Formula & System & Method & Remark & Lower bound on log10(r$_{uptake}$ on Cu(111) / r$_{uptake}$ on Si$_3$N$_4$) at 250 °C & Lower bound on log10(r$_{uptake}$ on Cu(111) / r$_{uptake}$ on Si$_3$N$_4$) at 350 °C & Upper limit of log10 of the uptake rate on Cu(111) over that on Si$_3$N$_4$ at 250 °C & Upper limit of log10 of the uptake rate on Cu(111) over that on Si$_3$N$_4$ at 350 °C \\
\hline
bare Cu(111) versus amorphous Si3N4 with 4.3 NH2 and 4.3 NH per nm² & initial uptake of tetrakis(tert-butoxo)hafnium after the inhibitor aniline (100 Pa; a layer with a one-molecule gap in each cell wherever it stays), precursor at 10 Pa & transition-state theory on rev-vdW-DF2//r2SCAN+rVV10 (no better than guessing on published processes) & this method missed its lab check on sticking probabilities; first steps on ideal surfaces, not a film's selectivity; one patch of a glass that a learned potential made; the limits are for a further step that takes 1 s or no time; the slab has a lower form; this approach missed its lab check on selectivity; uptake on Cu(111) is rough & -3.2 & -4.1 & -0.3 & 0.2 \\